DFT results

r2SCAN predicts that monoclinic Na<sub>2</sub>AsS<sub>2</sub> (space group C2/m, #12) has an interband ε2 (3 eV) of 1.0 and an interband ε2 (5 eV) of 4.1.

r2SCAN gives YAg3Zn2 (space group P63/mmc) an interband ε2 (3 eV) of 4.9 and an interband ε2 (5 eV) of 5.7.

r2SCAN+rVV10 gives tetragonal BaSnSb<sub>2</sub> (space group I4/mcm, #140) an interband ε2 (0.5 eV) of 1.1, an interband ε2 (0.75 eV) of 1.4, an interband ε2 (1 eV) of 3.9, an interband ε2 (1.25 eV) of 6.1, an interband ε2 (1.5 eV) of 8.4 and an interband ε2 (2 eV) of 19.

r2SCAN predicts that tetragonal ScRh<sub>2</sub>PdB (space group P4/mmm, #123) has an interband ε2 (0.5 eV) of 11, an interband ε2 (0.75 eV) of 17, an interband ε2 (1 eV) of 22, an interband ε2 (1.25 eV) of 29, an interband ε2 (1.5 eV) of 34 and an interband ε2 (2 eV) of 39.

r2SCAN gives monoclinic La<sub>3</sub>Mg<sub>3</sub>Ru<sub>2</sub> (space group C2/m, #12) an interband ε2 (0.5 eV) of 55, an interband ε2 (0.75 eV) of 42, an interband ε2 (1 eV) of 29, an interband ε2 (1.25 eV) of 26, an interband ε2 (1.5 eV) of 23 and an interband ε2 (2 eV) of 19.

r2SCAN predicts that tetragonal TaVIr<sub>2</sub> (space group P4/mmm, #123) has an interband ε2 (0.5 eV) of 71, an interband ε2 (0.75 eV) of 31, an interband ε2 (1 eV) of 27, an interband ε2 (1.25 eV) of 25, an interband ε2 (1.5 eV) of 26 and an interband ε2 (2 eV) of 21.

r2SCAN predicts that ScAl2Ge2 (space group P-3m1) has an interband ε2 (3 eV) of 19 and an interband ε2 (5 eV) of 11.

r2SCAN predicts that SnYLa₂C (space group P4/mmm, No. 123) has an interband ε2 (3 eV) of 14 and an interband ε2 (5 eV) of 8.4.

r2SCAN predicts that Zr8Ti (space group I4/mmm) has an interband ε2 (3 eV) of 16 and an interband ε2 (5 eV) of 7.5.

r2SCAN predicts that δ-molybdenum mononitride (space group P6<sub>3</sub>mc, #186) has an interband ε2 (0.5 eV) of 116, an interband ε2 (0.75 eV) of 65, an interband ε2 (1 eV) of 51, an interband ε2 (1.25 eV) of 45, an interband ε2 (1.5 eV) of 30 and an interband ε2 (2 eV) of 19.

r2SCAN gives Ba2In3Sn (space group Pmm2) an interband ε2 (3 eV) of 12 and an interband ε2 (5 eV) of 6.3.

r2SCAN predicts that orthorhombic TaMnFe (space group Imma, #74) has an interband ε2 (3 eV) of 19 and an interband ε2 (5 eV) of 11.

r2SCAN predicts that rhombohedral Ba<sub>2</sub>Pt<sub>6</sub>ZnP (space group R-3m, #166) has an interband ε2 (0.5 eV) of 50, an interband ε2 (0.75 eV) of 46, an interband ε2 (1 eV) of 22, an interband ε2 (1.25 eV) of 15, an interband ε2 (1.5 eV) of 13 and an interband ε2 (2 eV) of 17.

r2SCAN predicts that Ca3ScRh8 (space group R3m) has an interband ε2 (3 eV) of 12 and an interband ε2 (5 eV) of 5.7.

r2SCAN predicts that Ru5Al6Ge (space group Immm) has an interband ε2 (3 eV) of 12 and an interband ε2 (5 eV) of 8.7.

r2SCAN+rVV10 predicts that rhombohedral Ca<sub>3</sub>La<sub>5</sub>Se<sub>8</sub> (space group R-3m, #166) has an interband ε2 (3 eV) of 1.0 and an interband ε2 (5 eV) of 7.4.

r2SCAN gives orthorhombic Y<sub>3</sub>RhZn (space group Fmmm, #69) an interband ε2 (0.5 eV) of 68, an interband ε2 (0.75 eV) of 47, an interband ε2 (1 eV) of 38, an interband ε2 (1.25 eV) of 32, an interband ε2 (1.5 eV) of 25 and an interband ε2 (2 eV) of 16.

r2SCAN gives orthorhombic LaCuGa<sub>2</sub>Si (space group Imm2, #44) an interband ε2 (0.5 eV) of 66, an interband ε2 (0.75 eV) of 48, an interband ε2 (1 eV) of 39, an interband ε2 (1.25 eV) of 32, an interband ε2 (1.5 eV) of 26 and an interband ε2 (2 eV) of 24.

r2SCAN gives tetragonal Sc<sub>4</sub>TaRu<sub>5</sub> (space group P4/mmm, #123) an interband ε2 (0.5 eV) of 36, an interband ε2 (0.75 eV) of 18, an interband ε2 (1 eV) of 10, an interband ε2 (1.25 eV) of 9.9, an interband ε2 (1.5 eV) of 15 and an interband ε2 (2 eV) of 17.

r2SCAN gives orthorhombic Sc<sub>6</sub>Ni<sub>5</sub>Ga (space group Cmmm, #65) an interband ε2 (3 eV) of 12 and an interband ε2 (5 eV) of 9.7.

r2SCAN gives monoclinic Mo<sub>2</sub>Pd<sub>3</sub>Pt<sub>4</sub> (space group C2/m, #12) an interband ε2 (0.5 eV) of 64, an interband ε2 (0.75 eV) of 68, an interband ε2 (1 eV) of 66, an interband ε2 (1.25 eV) of 54, an interband ε2 (1.5 eV) of 46 and an interband ε2 (2 eV) of 49.

r2SCAN predicts that tetragonal HfNb<sub>2</sub>Pd (space group P4mm, #99) has an interband ε2 (3 eV) of 15 and an interband ε2 (5 eV) of 12.

r2SCAN gives cubic CoZnSb (space group F-43m, #216) an interband ε2 (0.5 eV) of 37, an interband ε2 (0.75 eV) of 12, an interband ε2 (1 eV) of 11, an interband ε2 (1.25 eV) of 17, an interband ε2 (1.5 eV) of 14 and an interband ε2 (2 eV) of 17.

r2SCAN gives Sr2CaZn3Sn4 (space group P-4m2) an interband ε2 (3 eV) of 16 and an interband ε2 (5 eV) of 5.7.